Computed values

- La<sub>2</sub>YBiTe<sub>2</sub> in #44: r2SCAN meta-GGA lattice constant a 4.542 Å, lattice constant b 6.467 Å, lattice constant c 13.68 Å, density 6.870 g/cm³, mean distance to the nearest neighbour 3.184 Å, shortest distance from Te to its first shell of neighbours 3.140 Å
- AcLaTl<sub>2</sub>Te<sub>3</sub>Se in #12, +0.5% biaxial strain parallel to (001): HSE06 hybrid DFT lattice constant a 16.28 Å, lattice constant b 9.391 Å, lattice constant c 9.739 Å, density 6.674 g/cm³, mean distance to the nearest neighbour 3.235 Å, shortest distance from Te to its first shell of neighbours 3.245 Å
- tetragonal Pb4SSeTe2 in P4/mmm: HSE06 hybrid DFT lattice constant a 4.469 Å, lattice constant c 12.62 Å, density 7.873 g/cm³, mean distance to the nearest neighbour 3.123 Å
- MoRu4Co3 in Cmm2, at 1.5 GPa: GGA-PBEsol lattice constant a 5.257 Å, lattice constant b 8.226 Å, lattice constant c 4.566 Å, density 11.39 g/cm³, mean distance to the nearest neighbour 2.528 Å
- ZrSnPtS<sub>6</sub> in #156, +0.5% biaxial strain parallel to (0001): HSE06+D3 lattice constant a 3.623 Å, lattice constant c 17.23 Å, density 5.064 g/cm³, mean distance to the nearest neighbour 2.497 Å, shortest distance from Sn to its first shell of neighbours 2.550 Å, longest distance from Sn to its first shell of neighbours 2.550 Å
- tetragonal YMn2GeSi in I4mm, No. 107: GGA-PBEsol lattice constant a 3.865 Å, lattice constant c 10.44 Å, density 6.381 g/cm³, mean distance to the nearest neighbour 2.475 Å
- Sr<sub>2</sub>CdAsSb in #36: GGA-PBEsol lattice constant a 4.558 Å, lattice constant b 16.86 Å, lattice constant c 7.921 Å, density 5.284 g/cm³, mean distance to the nearest neighbour 2.905 Å
- FePSe in #14, uniaxial [001] strain of -1.5%: HSE06 hybrid DFT lattice constant a 5.645 Å, lattice constant b 5.691 Å, lattice constant c 5.636 Å, density 6.570 g/cm³, mean distance to the nearest neighbour 2.258 Å, shortest distance from P to its first shell of neighbours 2.264 Å [experimental value: unstrained FePSe (arsenopyrite type, P21/c): density 6.2 g/cm³ (298 K, X-ray density)]
- Ti3Pt2NiSi3 in P3m1, +2% uniaxial strain along [11-20]: r2SCAN meta-GGA lattice constant a 4.079 Å, lattice constant c 9.958 Å, density 7.730 g/cm³, mean distance to the nearest neighbour 2.454 Å, shortest distance from Ni to its first shell of neighbours 2.374 Å, longest distance from Ni to its first shell of neighbours 2.503 Å
- rhombohedral graphite (C) in #166, uniaxial [0001] strain of +1%: r²SCAN+rVV10 lattice constant a 2.457 Å, lattice constant c 10.13 Å, density 2.260 g/cm³, mean distance to the nearest neighbour 1.419 Å, shortest distance from C to its first shell of neighbours 1.419 Å, longest distance from C to its first shell of neighbours 1.419 Å [experimental value: unstrained C (graphite β, rhombohedral, R-3m): a = 2.461, c = 10.061 Å (hexagonal axes); unstrained C (hexagonal (graphite), P63/mmc): density 2.25 g/cm³]
- NaCl-type HgSe, at a pressure of 1.5 GPa: r2SCAN meta-GGA lattice constant a 5.709 Å, density 9.980 g/cm³, mean distance to the nearest neighbour 2.854 Å, shortest distance from Se to its first shell of neighbours 2.854 Å, longest distance from Se to its first shell of neighbours 2.854 Å, change in volume -2.123 % [experimental value: HgSe (tiemannite, F-43m) at ambient pressure: density 8.239 g/cm³ (calculated from X-ray cell)]
- C<sub>16</sub>H<sub>4</sub>Cl<sub>4</sub>N<sub>4</sub> in #2, +1% biaxial strain parallel to (010): r²SCAN+D3(BJ) lattice constant a 5.808 Å, lattice constant b 6.057 Å, lattice constant c 10.50 Å, density 1.851 g/cm³, mean distance to the nearest neighbour 1.318 Å, shortest distance from H to its first shell of neighbours 1.081 Å
- Ge<sub>3</sub>AsO<sub>4</sub>F<sub>3</sub> in #146, at a pressure of 4 GPa: r2SCAN meta-GGA lattice constant a 11.01 Å, lattice constant c 4.486 Å, density 4.380 g/cm³, mean distance to the nearest neighbour 1.797 Å, shortest distance from As to its first shell of neighbours 1.688 Å, longest distance from As to its first shell of neighbours 1.691 Å
- Nb<sub>3</sub>GaN in #63: r2SCAN meta-GGA lattice constant a 3.301 Å, lattice constant b 10.56 Å, lattice constant c 8.327 Å, density 8.293 g/cm³, mean distance to the nearest neighbour 2.270 Å
- Ca2CdCuO4 in Cmmm: r2SCAN meta-GGA lattice constant a 6.256 Å, lattice constant b 8.067 Å, lattice constant c 4.119 Å, density 5.114 g/cm³, mean distance to the nearest neighbour 2.104 Å
- NaGeBiTe<sub>3</sub> in #156, uniaxial [0001] strain of -1%: HSE06 hybrid DFT lattice constant a 4.368 Å, lattice constant c 11.15 Å, density 6.198 g/cm³, mean distance to the nearest neighbour 3.066 Å, shortest distance from Ge to its first shell of neighbours 2.901 Å, longest distance from Ge to its first shell of neighbours 3.180 Å